Simulation summary

Nb1 P2 V1(010) surface [Imm2], 9.9 Å thin film by DFT-PBE -> vacuum work function 4.66 eV
Al4 Cu1 Zn1(100) surface [I422], 9.1 Å thin film by PBE+D3(BJ) -> vacuum work function 4.19 eV